| formula | system | method | remark | E_seg vs. substitutional solute in bulk IrAl (E_seg < 0: segregation favored) [eV] |
|---|---|---|---|---|
| substitutional Si at the Al site of the Σ5 (310)[001] symmetric tilt grain boundary in CsCl-type IrAl | substitutional at the most open Al site, one solute per 0.85 nm² | r2SCAN meta-GGA | not checked against measurements | -0.30 |